At the MACE-MPA-0+D3(BJ) (machine-learned potential) level, the ordered Ga<sub>0.5</sub>Al<sub>0.5</sub>As (11-20) surface [P3m1] (4.0 Å film) shows a surface energy per unit area of 0.79 J/m². According to GGA-PBE, the NiPt (10-10) surface [R-3m] (3.9 Å film) has a surface energy per unit area of 1.86 J/m². At the SevenNet-l3i5 (machine-learned potential) level, the TiMoSi<sub>2</sub> (100) surface [Pmn2<sub>1</sub>] (5.9 Å film) shows a surface energy per unit area of 1.52 J/m². At the MACE-MPA-0 (machine-learned potential) level, the Lu<sub>2</sub>PBi (11-20) surface [R-3m] (6.0 Å film) shows a surface energy per unit area of 1.03 J/m². At the GGA-PBEsol level, the (100) surface plane of MnAs (manganese monoarsenide) [Pnma] (10.8 Å film) shows a surface energy per unit area of 2.01 J/m². According to GGA-PBEsol, the CeAuSb<sub>2</sub> (100) surface [P4/nmm] (6.6 Å film) has a surface energy per unit area of 0.98 J/m². According to LAK, the ordered InAs<sub>0.4</sub>Sb<sub>0.6</sub> (100) surface [I-4m2] (6.9 Å film) (remark: doubtful: it includes the strain energy of another functional's geometry) has a surface energy per unit area of 0.50 J/m². At the rigid-ion Morse (force field) level, the (10-10) surface of MgZn5O6 [P31m] (14.8 Å film) shows a surface energy per unit area of 1.28 J/m². According to GGA-PBE, the M-type lutetium orthotantalate (010) surface (5.4 Å film) has a surface energy per unit area of 1.29 J/m². According to PET-MAD-S 1.6 (machine-learned potential), the (11-20) surface of Pb4S3Se [R-3m] (8.4 Å film) has a surface energy per unit area of 0.28 J/m². According to GGA-PBE, the RuCS (100) surface [Pmn2<sub>1</sub>] (5.7 Å film) has a surface energy per unit area of 0.82 J/m². At the PET-MAD-S 1.6+D3(BJ) (machine-learned potential) level, the ZnHgSeTe (11-20) surface [R3m] (6.4 Å film) shows a surface energy per unit area of 0.33 J/m². At the DFT-LDA level, the CoCuSn<sub>2</sub> (11-20) surface [P-3m1] (6.0 Å film) (remark: doubtful: it includes the strain energy of another functional's geometry) shows a surface energy per unit area of 1.57 J/m². At the PET-OMat-S (machine-learned potential) level, the FeAlF<sub>5</sub> (100) surface [Immm] (9.0 Å film) shows a surface energy per unit area of 0.68 J/m². At the GGA-PBEsol level, the (110) surface of TaW3 [Fm-3m] (4.5 Å film) shows a surface energy per unit area of 3.31 J/m². According to EAM (force field), the (110) surface of Pd [Fm-3m] (4.1 Å film) has a surface energy per unit area of 1.48 J/m². In experiments on Pd (fcc, Fm-3m), the mean surface energy is 2.1 J/m². At the GGA-PBE level, the (001) surface of rock-salt ZrN [Fm-3m] (11.4 Å film) (remark: doubtful: it includes the strain energy of another functional's geometry) shows a surface energy per unit area of 1.31 J/m². According to GGA-PBEsol, the (110) surface of chalcopyrite CuInS2 [I-42d] (5.9 Å film) (remark: doubtful: it includes the strain energy of another functional's geometry) has a surface energy per unit area of 0.58 J/m². According to GGA-PBEsol, the (110) surface of PtNiSi2 [P4mm] (9.2 Å film) has a surface energy per unit area of 0.93 J/m². According to RPBE, the PtCu<sub>2</sub> (110) surface [Immm] (10.9 Å film) (remark: doubtful: it includes the strain energy of another functional's geometry) has a surface energy per unit area of 1.10 J/m². At the DFT-LDA level, the (110) surface of chalcopyrite CuInSe2 [I-42d] (8.3 Å film) (remark: doubtful: it includes the strain energy of another functional's geometry) shows a surface energy per unit area of 0.50 J/m². At the GGA-PBE level, the ordered Ga<sub>0.6</sub>Al<sub>0.4</sub>P (11-20) surface [R3m] (7.8 Å film) shows a surface energy per unit area of 0.79 J/m². At the revPBE+D3(BJ) level, the fcc elemental cadmium (001) surface (6.8 Å film) shows a surface energy per unit area of 1.03 J/m². In the lab, Cd (phase not stated) shows a mean surface energy of 0.675 J/m² (563 to 573 K). According to GGA-PBE, the TiNb (110) surface [I4<sub>1</sub>/amd] (9.1 Å film) (remark: doubtful: it includes the strain energy of another functional's geometry) has a surface energy per unit area of 2.00 J/m².